Computed values

crystal & space group & theory & result \\
\hline
monoclinic Pd2 Pt1 Y3 & P2_1/m, No. 11 & r²SCAN & Bader volume averaged over Y sites 15.9 Å3; Bader volume averaged over Pd sites 27.5 Å3; Bader volume averaged over Pt sites 30.5 Å3 \\
tetragonal Ir4 Ni1 Rh1 & P4/mmm, No. 123 & r²SCAN & Ni 3d contribution to N(EF) in states per eV per Ni atom 0.93; Rh 4d contribution to N(EF) in states per eV per Rh atom 0.85; Ir 5d contribution to N(EF) in states per eV per Ir atom 0.91 \\
rhombohedral Co8 Hf1 Nb3 & R3m, No. 160 & r²SCAN & DOS(EF) 0.70 per eV per atom \\
tetragonal F2 Mg1 S1 Sr1 & P4mm, No. 99 & r²SCAN & elastic shear modulus 28.8 GPa; modulus of elasticity 75.2 GPa; Poisson ratio 0.31; volumetric mass density 3.46 g/cm3; bulk modulus of elasticity 58.9 GPa; universal anisotropy index A^U 2.1 \\
orthorhombic Al11 Hf4 Si1 & Pmmm, No. 47 & r²SCAN & shortest Hf–Si bond length 2.77 Å; shortest Hf–Al bond length 2.79 Å; nearest-neighbour Al–Al distance 2.80 Å \\
cubic Ge1 Pd1 Sr1 & P2_13, No. 198 & r²SCAN & Sr 4d contribution to N(EF) in states per eV per Sr atom 0.18; Pd 4d contribution to N(EF) in states per eV per Pd atom 0.10; Ge 4s contribution to N(EF) in states per eV per Ge atom 0.014; Ge 4p contribution to N(EF) in states per eV per Ge atom 0.29 \\
Y3Se4 & C2/m & r2SCAN+rVV10 & Bader volume averaged over Y sites 15.7 Å3; Bader volume averaged over Se sites 36.5 Å3 \\
monoclinic Ga1 La1 Se2 & C2, No. 5 & r2SCAN+rVV10 & Pugh's ductility index (B/G) 1.64; longitudinal wave velocity 4.34 km/s; S-wave velocity VS 2.52 km/s; Debye sound velocity vD 2.79 km/s; Debye characteristic temperature 286 K; amorphous limit of the lattice thermal conductivity 0.62 W/m-K \\
tetragonal Bi1 Co2 In1 Nb2 & I-42d, No. 122 & r²SCAN & occupation n_5p per In atom 2.4; centre of gravity of the occupied In 5p states with respect to the top of the valence band -2.10 eV; occupation n_6s per Bi atom 1.5; centre of gravity of the occupied Bi 6s states with respect to the top of the valence band -11.77 eV; occupation n_6p per Bi atom 3.5; centre of gravity of the occupied Bi 6p states with respect to the top of the valence band -3.59 eV \\
tetragonal Al1 In1 Sb2 & I-42d, No. 122 & r2SCAN+rVV10 & in-plane (ab) electron effective mass 0.099 m0; c-axis electron effective mass 0.10 m0 \\
tetragonal Au1 Cu4 Zn8 & I4/mmm, No. 139 & r²SCAN & ρλ along the worst axis 16.5 ×10⁻¹⁶ Ω m² \\
triclinic Cl6 H1 Mo1 Tl1 & P1, No. 1 & r2SCAN+U+rVV10 & electron DOS effective mass 2.9 m0; effective density of states for electrons at T = 300 K 1.3e+20 per cm³; E(next same-spin CB) − E(lowest CB) 1.20 eV; valence-band hole effective mass 3.9 m0; mdh* 4.4 m0; effective density of states for holes at T = 300 K 2.3e+20 per cm³ \\
SrMg30ZnO32 & P4/mmm & r²SCAN & E_form -2.89 eV/atom \\
tetragonal Ba2 Mg1 Rh4 Sn3 & P-4m2, No. 115 & r²SCAN & hyperbolic bandwidth 0.00 eV; mean imaginary part of the interband dielectric function from 800 to 2500 nm 34 \\
La3Ag2Au9 & Immm & r²SCAN & nearest-neighbour Au–Au distance 2.70 Å; shortest Ag–Au bond length 2.81 Å; shortest La–Au bond length 3.24 Å \\
orthorhombic Co1 Cs2 O3 & Cmce, No. 64 & r2SCAN+U & K0 32 GPa \\
Rb4PoO4 & P-1 & r²SCAN & electron DOS effective mass 7.1 m0; effective density of states for electrons at T = 300 K 4.7e+20 per cm³; spacing of the two lowest CBs 0.17 eV; valence-band hole effective mass 17 m0; mdh* 15 m0; effective density of states for holes at T = 300 K 1.4e+21 per cm³ \\
orthorhombic Ag5 Pt1 Y6 & Cmmm, No. 65 & r²SCAN & K0 79 GPa \\
rhombohedral Np1 S8 Tl4 Y3 & R-3m, No. 166 & r2SCAN+rVV10 shifted to the HSE06 gap & n∞ 2.57; electronic contribution to the dielectric constant 6.60; n(589 nm) 2.82; zero-frequency electronic birefringence Δn(0) 0.007; Δn at 589 nm 0.160; energy at which direct absorption first reaches 1 per micrometre 2.26 eV \\
orthorhombic As2 Ba5 O1 Pt1 & Cmc2_1, No. 36 & r2SCAN+rVV10 shifted to the HSE06 gap & RI at 589 nm (along a) 3.63; index of refraction for b-polarized light (589 nm) 3.48; refractive index along the c axis at 589 nm 3.38 \\
orthorhombic I5 K2 U1 & Pnma, No. 62 & HSE & calculated smallest direct gap 2.89 eV \\
triclinic Co1 Cu3 F12 K2 & P-1, No. 2 & r2SCAN+U & electron band mass 2.80 m0 \\
orthorhombic Ga14 In1 Sn1 & Amm2, No. 38 & r²SCAN & nearest-neighbour Ga–Ga distance 2.65 Å; shortest Ga–Sn bond length 2.83 Å; shortest In–Ga bond length 2.84 Å \\
WRhIr2 & Amm2 & r²SCAN & ε2^inter(0.5 eV) 62; ε2^inter(0.75 eV) 44; ε2^inter(1 eV) 36; ε2^inter(1.25 eV) 33; ε2^inter(1.5 eV) 29; ε2^inter(2 eV) 35 \\
tetragonal Fe2 Sn1 Ti1 & P4/mmm, No. 123 & r²SCAN & magnetization 0.80 T; spin polarization at EF -2 % \\
triclinic C14H12Cl2O2 & P-1, No. 2 & r2SCAN+rVV10 & elastic constant C24 0.3 GPa; elastic constant C25 -0.3 GPa; elastic constant C26 7.4 GPa; elastic constant C34 1.1 GPa; elastic constant C35 0.0 GPa; elastic constant C36 2.4 GPa \\
monoclinic Ni2 Sr2 Zn3 & C2/m, No. 12 & r²SCAN & average volume per atom 19.9 Å³/atom \\
orthorhombic Au5 Mg1 Zn6 & Immm, No. 71 & r²SCAN & ⟨q_Bader⟩(Mg) 1.61 e; ⟨q_Bader⟩(Au) -0.83 e; ⟨q_Bader⟩(Zn) 0.43 e \\
C4H14B5NO11 & P-1 & r2SCAN+rVV10 & occupation n_2p per C atom 2.8; centre of gravity of the occupied C 2p states with respect to the top of the valence band -4.83 eV; occupation n_1s per H atom 0.6; centre of gravity of the occupied H 1s states with respect to the top of the valence band -5.47 eV; occupation n_2p per B atom 1.1; centre of gravity of the occupied B 2p states with respect to the top of the valence band -5.35 eV \\
tetragonal Co1 Ga2 & I4/mmm, No. 139 & r²SCAN & Bader volume averaged over Co sites 13.7 Å3; Bader volume averaged over Ga sites 15.3 Å3 \\
NiPdTe3 & Cmc21 & r²SCAN & ρλ along the worst axis 31.4 ×10⁻¹⁶ Ω m² \\
orthorhombic Cd1 K2 Pb1 & Cmcm, No. 63 & r²SCAN & bandgap pressure coefficient αP -51.2 meV/GPa; calculated ∂Eg/∂(ln V) 0.72 eV; calculated derivative of the smallest direct gap with respect to ln V 0.20 eV; bulk modulus of elasticity 14.0 GPa \\